With DFT-PBE, we obtain for Cd3Hg3S3TeSe2 (10-10) in P31m (film thickness 19.3 Å) an electron affinity χ of 4.9 eV.
Calculations on a bismuth dopant on a titanium site (BiTi) in Ruddlesden-Popper Sr2TiO4 (1 out of 5) with DFT-PBEsol yield a lattice parameter a of 3.965 Å, a c of 12.56 Å, a ⟨d⟩ from the doped site to its 6 NNs of 2.154 Å and a change in average atomic volume of 4.934 %.